First-principles data

Crystal, Symmetry, Method, Formation energy per atom [eV per atom]
cubic MnFeCoRh, F-43m, DFT-PBE, -0.04
MgNi2TeO6, R3, r²SCAN+U, -1.66